Task: estimate the LAK on r2SCAN geometries result for an O atom (bonded to 1 Ga and 2 Zn; 3.65 Å from the defect) at interstitial H (charge +1; as a hydroxyl; nearest metals In at 2.6 Å, Zn at 2.7 Å, In at 2.8 Å, Ga at 3.0 Å and In at 3.1 Å) in low-density amorphous InGaZnO4 (5.53 g/cm³) (remark: such values missed their lab check; a learned potential made the glass).
Answer: ¹⁷O QCC (C_Q) 4.55 MHz